We ran rigid-ion Morse (force field) on BaCr4O8Sr in P-31m, No. 162 (remark: doubtful: it relaxed to a cell whose proportions differ from the given one's by over 8%; without LO-TO splitting) and found that its maximum zone-center phonon frequency (no LO-TO splitting) is 814 cm^-1. In the lab, unstrained NbF4 (I4/mmm) shows a density of 4.01 g/cm³ (powder, directly observed density). In the lab, unstrained NbF4 (SnF4 type, I4/mmm) shows a = 4.083 Å. We ran r2SCAN+D3(BJ) on NbF4 in I4/mmm (+1% biaxial strain in the (001) plane) and found that its cell parameter a is 4.115 Å, its lattice parameter c is 7.910 Å, its ρ is 4.187 g/cm3, its average nearest-neighbour interatomic distance is 1.946 Å, its shortest Nb–neighbor distance in the first coordination shell is 1.871 Å and its longest Nb bond length in the first coordination shell is 2.058 Å. When C12H36Cl12O6S6Tc3 in P-1, No. 2 is calculated with r2SCAN meta-GGA (remark: doubtful), the hole effective mass (harmonic mean over directions) is 5.371 m_e. We ran r2SCAN meta-GGA on CoSiZr in Pnma, No. 62 (under biaxial strain of -1.5% in the (100) plane) and found that its cell volume per atom is 14 Å3/atom. When carbon dioxide in Pbcn, No. 60 is calculated with DFT-LDA (remark: doubtful: it includes the strain energy of another functional's geometry), the ΔE (vs. Pa-3 phase) is 14.91 meV/atom. We ran AM05 on A15 PdV3 in Pm-3n, No. 223 (remark: doubtful: it includes the strain energy of another functional's geometry) and found that its ΔHf is -0.1 eV/atom. We ran mBEEF on GeMg2Se4 in Fd-3m, No. 227 (under biaxial strain of +1.5% in the (001) plane) and found that its E_strain is 3.681 meV/atom and its half-trace of the in-plane stress tensor (compression negative) is 1.250 GPa. We ran PET-OMat-S (machine-learned potential) on CCrN2V2 in Fmmm, No. 69 and found that its cell volume per atom is 9 Å3/atom.